hexagonal Ru (elemental ruthenium) (P6_3/mmc, hexagonal), complex of an interstitial C atom and a substitutional P_Ru defect, 96-atom host supercell | PBEsol on rescaled r²SCAN geometries (remark: not checked against measurements; the interaction reaches far, so further shells and periodic images may matter) | binding energy E_b in the most energetically favorable arrangement identified (positive values indicate attraction) 0.313 eV